First-principles data

When barium indium oxide (Ba2In2O5) (space group I422) is calculated with r²SCANh, the net spin moment is 0.00 μB per atom. We ran r²SCAN on SrMn2Co2Ge3 (space group P4mm) (remark: the magnetic order is undecided) and found that its maximum on-site magnetic moment is 3.78 μB, its μ_0M is 0.00 T, its abs((N_↑ − N_↓)/(N_↑ + N_↓)) at E_F is 0.00 % and its ferromagnetic stabilization energy relative to the lowest competing magnetic order is -33 meV per magnetic atom. As measured, VN (NaCl type, Fm-3m) has a shear modulus of 142 GPa and a Young's modulus of 357 GPa. We ran r²SCAN on WC-type VN (space group P-6m2) and found that its shear modulus G is 279 GPa and its Young's modulus is 663 GPa. We ran r²SCAN on P2SeS4 (space group C2) and found that its crystallographic density D_x is 2.46 g/cm³, its energy relative to competing phases is 47 meV per atom and its atomisation energy per atom is 3.16 eV per atom. We ran r²SCAN+rVV10 on NbRuS4 (space group R-3m) (remark: the magnetic order is undecided) and found that its maximum on-site magnetic moment is 1.19 μB, its μ_0M is 0.00 T, its abs((N_↑ − N_↓)/(N_↑ + N_↓)) at E_F is 0.00 % and its ferromagnetic stabilization energy relative to the lowest competing magnetic order is -1 meV per magnetic atom. When Ti3RuO8 (space group Immm) is calculated with r²SCAN, the shear modulus G is 110 GPa and the Young's modulus is 286 GPa. We ran r²SCAN on Cr2Si (space group I4/mmm) and found that its maximum on-site magnetic moment is 1.39 μB, its μ_0M is 0.00 T, its abs((N_↑ − N_↓)/(N_↑ + N_↓)) at E_F is 0.00 % and its ferromagnetic stabilization energy relative to the lowest competing magnetic order is -24 meV per magnetic atom. We ran r²SCAN+rVV10 on NaCdBi (space group F-43m) and found that its formation energy per atom is -0.29 eV per atom. When vanadium dioxide fluoride (VO2F) (space group Cc) is calculated with HSE, the calculated smallest direct band-gap energy E_g,dir is 2.86 eV. We ran B3LYP on Ir2WO6 (space group P321) and found that its calculated smallest direct band-gap energy E_g,dir is 2.70 eV, its calculated electronic band gap E_g with SOC included is 2.17 eV, its crystallographic density D_x is 11.12 g/cm³ and its energy relative to competing phases is 73 meV per atom. When SrMoSiO6 (space group P-31c) is calculated with r²SCAN, the calculated E_g is 2.44 eV. We ran LDA on Ge2SiO6 (space group P4_2/mnm) (compare: mixture) and found that its DFT-LDA atomic volume is 8.64 A^3/atom and its LDA formation energy is -2.375 eV per atom. When Sr3YTiO6 (space group R-3c) is calculated with r²SCAN, the incompressibility is 112 GPa. We ran r²SCAN+rVV10 on a (10-10) slab of TlAgCd2Te3 (space group P6_3/mmc) and found that its γ_surf is 0.31 J m⁻². When GaPa4Se3 (space group Pm-3m) is calculated with r²SCAN, the calculated E_g is 0.00 eV. We ran r²SCAN on Ti3Fe3GaSi2 (space group P-62m) and found that its volume is 13.6 A^3/atom. When SrNb2O5 (space group Amm2) is calculated with r²SCAN, the volume is 13.6 A^3/atom. When FeO (space group I-4m2) is calculated with r²SCAN+U, the net spin moment is 0.00 μB per atom. When Ba3SrTi2Re2O12 (space group Pn-3m) is calculated with r²SCANh, the volume is 12.7 A^3/atom. We ran r²SCAN+rVV10 on NiTe3 (space group R-3) and found that its net spin moment is 0.00 μB per atom. We ran r²SCAN+rVV10 on CoTa2S6 (space group P-1) and found that its formation energy per atom is -0.92 eV per atom. When Sc4N (space group P2/m) is calculated with r²SCAN, the maximum on-site magnetic moment is 0.25 μB, the μ_0M is 0.00 T, the abs((N_↑ − N_↓)/(N_↑ + N_↓)) at E_F is 0.00 % and the ferromagnetic stabilization energy relative to the lowest competing magnetic order is -6 meV per magnetic atom. When Zr2Mo2Si (space group C2/m) is calculated with r²SCAN, the formation energy per atom is -0.38 eV per atom. When the (100) surface of Rh2WO6 (space group P42/mnm) is calculated with r²SCAN, the electron work function is 6.00 eV.